DFT results

crystal & symmetry & system & theory & remark & result \\
\hline
Nb3Au & Pm-3n & Pt substituting for Nb, 1 in 24 & PBEsol & - & density of states N(E) averaged over approximately EF ± 0.4 eV 1.055 states/eV per atom \\
Sn2CuAu & P-1 & As substitutional on Sn (site 3 of 3), 1 in 12 & PBEsol & - & density of states N(E) averaged over approximately EF ± 0.4 eV 0.369 states/eV per atom \\
Zn2BeS3 & Imm2 & (010) facet, 5.5 Å film & r2SCAN+D3(BJ)-ATM & - & E_surf 0.77 J/m^2 \\
ordered Zr0.875Ti0.125N & P4/mmm & neutral interstitial H atom, 32-atom cell, from the pure elements & OFR2 & doubtful: it includes the strain energy of another functional's geometry & energy of formation 1.31 eV \\